| compound | system | theory | remark | ¹⁷O quadrupolar coupling constant C_Q [MHz] |
|---|---|---|---|---|
| low-density amorphous InGaZnO4 (4.75 g/cm³) | O atom (bonded to 1 In and 2 Ga; 2.81 Å from the defect) at interstitial H (charge +1; as a hydroxyl; nearest metals Zn at 2.6 Å, In at 2.6 Å, In at 2.7 Å, Ga at 3.3 Å and Ga at 3.6 Å) | LAK on r²SCAN geometries | such values missed their lab check; a learned potential made the glass; includes a lasting rearrangement of the glass | 4.47 |